DFT results

Crystal, Case, Functional, Remark, "Solute binding energy at the most stable site relative to a substitutional site in bulk Mo, negative if bound [eV]"
V at the Σ19 (116)[1-10] symmetric tilt grain boundary in bcc Mo, one solute atom per 0.61 nm², PBEsol, the same calculation in r2SCAN missed its lab check, -0.32